First-principles data

* monoclinic hafnium dioxide, aluminum-aluminum pair (Al_Hf–Al_Hf), charge -1, spin 1/2, about C1 symmetry, nucleus: Hf with 7 O at 2.03 to 2.32 Å, 4.81 Å from the atom with the most spin: DD-PBE0 on HSE06 geometries (remark: this charge is never the stable one; the isotropic part lacks core polarization) isotropic ¹⁷⁷Hf hyperfine coupling a 1.47 MHz, axial ¹⁷⁷Hf hyperfine coupling b (A∥ = a + 2b) 0.27 MHz
* β-Si3N4(0001) (6.0 NH2/nm², 6.0 NH/nm²) after adding 2.7 HCl/nm², one impact of a neutral 25 eV Ar atom, incident normal to the surface, aimed at a point 0.1 Å from the highest Si atom, on a line 1.66 Å from H 4.3 Å above the top and 1.73 Å from N 3.3 Å above the top, slab at 0 K, depths below the host's highest atom, with negative values above it: r2SCAN molecular dynamics (remark: the total energy wasn't well conserved; one trajectory, not a mean) kinetic energy of the projectile (at 37.7 fs) 20.12 eV, kinetic energy of the projectile (at 44.3 fs) 18.91 eV, kinetic energy of the projectile (at 54.4 fs) 11.08 eV, kinetic energy of the projectile (at 71.3 fs) 5.74 eV, kinetic energy of the projectile (at 137.3 fs) 0.89 eV, kinetic energy of the projectile (at 242 fs) 0.79 eV
* (101) surface of α-cristobalite SiO2 bearing 2.4 trimethylsiloxy and 2.4 OH groups per square nanometer, C atom (in a molecule with no bond to the surface; bonded to 3 H and C) of intact adsorbed BuNH2, adsorption density 0.61 nm⁻²: r2SCAN ΔSCF on r2SCAN+rVV10 geometries (remark: not checked against measurements; one of several forms of this termination) core-level C 1s binding-energy shift (relative to C bonded to 3 H and C in gaseous BuNH2) -0.49 eV, initial-state part of the C 1s shift (relative to C bonded to 3 H and C in gaseous BuNH2) 0.15 eV, final-state (screening) part of the C 1s shift (relative to C bonded to 3 H and C in gaseous BuNH2) -0.64 eV
* hydroxylated α-Al2O3(0001), with 15.3 bridging OH per nm², N atom (in C9H24N3Zr; bonded to 2 C and Zr; accepting an H bond from O; one of 3 alike) of the adsorbed product of the step O-H* + Zr(NEtMe)4 → O-Zr(NEtMe)3* + HNEtMe, coverage 0.73 per nm²: r2SCAN ΔSCF on r2SCAN+rVV10 geometries (remark: not checked against measurements; the product may have lower forms) core-level N 1s binding-energy shift (relative to N bonded to 2 C and Zr in gaseous Zr(NEtMe)4) -1.40 eV, initial-state part of the N 1s shift (relative to N bonded to 2 C and Zr in gaseous Zr(NEtMe)4) -0.77 eV, final-state (screening) part of the N 1s shift (relative to N bonded to 2 C and Zr in gaseous Zr(NEtMe)4) -0.63 eV
* diffusion of Ag in bulk bcc Mo: PBEsol (remark: the same calculation in r2SCAN missed its lab check) activation energy including any defect formation 3.79 eV
* hydroxylated (0001) surface of hexagonal La2O3 with 10.0 OH groups per square nanometer, band of the symmetric La-O stretch of OH bonded to Hf and two La (mixed with the skeletal bend at Hf bonded to three Cl and three O; one mode per cell) at the reacting site before the step O-HfCl3* + H2O → O-HfCl2(OH)* + HCl (earlier: HfCl4 binds at O-H and loses Cl as HCl), 1.2 nm² per periodic cell: r2SCAN+rVV10 (remark: one of several forms of this termination; less sure, as it couples to atoms that were held) share of the named motion in the band 29 %
* HF2⁻-mediated Ge–O bond cleavage in Ge(GeH3)2(OH)–OGeH3 in water, a cluster model of germanium's native oxide, 3 extra explicit H2O, [etchant] = 1 M, associative pathway: ωB97M-V/SMD//B3LYP-D4 (remark: this method missed its lab check; the change with temperature is unreliable) Gibbs energy barrier at 80 °C (largest rise from the reactants or any minimum reached first) 52.1 kJ/mol, log10 of the Eyring rate per bond in s⁻¹ (80 °C, 1 mol/L of etchant) 5.2
* an extra Hf atom in amorphous W50Si20N30, relaxed from the largest voids, mean over sites: RPBE on r2SCAN geometries (remark: the same calculation in r2SCAN missed its lab check; a learned potential made the glass; other atoms move most in some hops; some hops end in hardly any well; the glass settled further at some sites; some hops don't start from their lowest state; single hops understate the barrier to diffusion) barrier of the easiest single hop 1.71 eV, solution energy at the easiest hop's saddle (against bulk Hf) 0.30 eV
* trinickel silicide (Pm-3m), tungsten-on-nickel substitution (W_Ni), rich limits from the elemental reference phases or the onset of spontaneous vacancy formation, neglecting secondary compound phases: RPBE on r2SCAN geometries (remark: not checked against measurements) solution energy (Ni-rich, W from bulk W) 1.67 eV, solution energy (Si-rich, W from bulk W) 1.10 eV
* amorphous indium gallium zinc oxide with an atomic ratio of In:Ga:Zn = 2:1:2, O atom (bonded to 1 In, 1 Ga and 1 Zn; 3.96 Å from the defect) at interstitial H (charge +1; as a hydroxyl; nearest metals Zn at 2.4 Å, Zn at 2.5 Å, Zn at 2.5 Å, In at 2.6 Å and In at 3.0 Å): r2SCAN (remark: not checked against measurements; a learned potential made the glass; includes a lasting rearrangement of the glass; without the cell's charged background, about 0.2 eV higher per unit of positive charge; with the core hole its sign may differ) initial-state O 1s binding-energy shift (relative to its element's mean in the defect-free film) -0.47 eV, initial-state O 1s binding-energy shift (relative to the same atom without the defect) -0.05 eV
* reaction Si2H6* → 2 SiH3* on Si-terminated IrSi(011) (axes b < a < c) precovered with 4.4 PF3 per nm², slab cell with a surface area of 1.57 nm²: rev-vdW-DF2 (remark: not checked against measurements; an adsorbed state may be short-lived) reaction energy (each species adsorbed separately) -0.85 eV
* gas-phase ion-pair formation e⁻ + Y(NMe2)2(OH) → Y(NMe2)2⁺ + OH⁻ + e⁻: PBE0-D3(BJ)//ωB97X-D3(BJ) (remark: not checked against measurements) thermochemical threshold energy at 0 K 8.77 eV